1. BaSrZr2O6 (Pmm2): MACE-MPA-0 (machine-learned potential) lowest optical phonon at the zone centre (negative if imaginary) 54.56 cm⁻¹